{"formula": "single C-for-Al substitution 2.5 Å under the mixed Al–Sc termination of Al3Sc(111)", "case": "C moves off-site on relaxation", "xc": "RPBE on rescaled rev-vdW-DF2 geometries", "remark": "the same calculation in rev-vdW-DF2 missed its lab check on pure metals", "substitution energy (C taken from gaseous CH4 minus 2 H2, Al returned to solid Al) [eV]": 3.40, "segregation energy (from the like site 4.9 Å deep, negative if this site is favored) [eV]": -0.17}